Simulation summary

Formula & Symmetry & System & Method & Frequency at which the normalised accumulated lattice thermal conductivity for 100 nm crystallites reaches 50% [cm-1] & Frequency at which the normalised accumulated lattice thermal conductivity for 100 nm crystallites reaches 90% [cm-1] \\
\hline
Ga4HgAs4S & #160 & temp. 300 K & r²SCAN & 81 & 152 \\
ZnMg6CaO8 & #123 & temp. 600 K & r²SCAN & 120 & 386 \\
Y4Te2SeS4 & #12 & temp. 300 K & r²SCAN+rVV10 & 65 & 255 \\
Be3Cd4Si3O12S & #218 & temp. 300 K & r²SCAN & 57 & 297 \\
Nb3TiO6 & #148 & temp. 300 K & r²SCAN+U & 82 & 216 \\
PdBi2O4 & #130 & temp. 300 K & r²SCAN & 44 & 164 \\
In2MgGeN4 & #121 & temp. 300 K & r²SCAN & 102 & 197 \\
yttrium orthoaluminate & #167 & temp. 300 K & r²SCAN & 316 & 566 \\
BaGe2F6 & C2/c & at 300 K & r²SCAN & 32 & 159 \\
P & P-3m1 & at 600 K & r²SCAN+rVV10 & 135 & 196 \\
Au2LaO4 & #15 & temp. 600 K & r²SCAN & 58 & 125 \\
MnSbS2Br & #12 & temp. 300 K & r²SCAN+rVV10 & 51 & 142 \\